Computed values

Ti3MnAu8 in Immm was studied in DFT (PBEsol) (remark: doubtful: it relaxed to a cell whose proportions differ from the given one's by over 8%), where its energy relative to the composition-weighted average of MnAu₂ and TiAu₂ in their I4/mmm forms equals -2.731 meV per atom, its isotropic Poisson ratio (VRH) equals 0.366, its vL (polycrystal) equals 3.969 km s⁻¹, its aggregate shear-wave velocity VS equals 1.825 km s⁻¹ and its Debye temperature (elastic) equals 240.9 K.